First-principles data

At the r2SCAN+rVV10 level, interstitial Ga in Ga4SnSb2Te [#121] shows an excess volume of the cell with one added Ga atom over the pristine cell of 32.9 Å3 and a total magnetic moment of the cell with one extra Ga atom relative to the pristine cell of 0.00 Bohr magnetons. According to r2SCAN, a Ga interstitial defect in Hf2Al4C5 (hafnium aluminum carbide) [#166] (remark: with one Al atom pushed out of its site) has an excess volume of the cell with one added Ga atom over the pristine cell of 7.3 Å3. At the r2SCAN level, a Ga interstitial defect in Fe7InN2 (iron indium nitride) [#225] (remark: with one Fe atom pushed out of its site) shows an excess volume of the cell with one added Ga atom over the pristine cell of 13.2 Å3.